[optB86b-vdW] S4SnV (Pmn21), free-standing 2D crystal, 2L (remark: doubtful: the cells may differ in a second way, such as a distortion that only some of them made, so their differences needn't come from the stated change): calculated band-gap energy = 0.0 eV